First-principles data

CdZnF4 (space group Cmmm), (100) surface, 13.9 Å film by GGA-PBEsol -> electron affinity 5.9 eV
In2Ga2AlSb5 (space group R3m), (11-20) surface, 9.0 Å film by GGA-PBE -> electron affinity 3.9 eV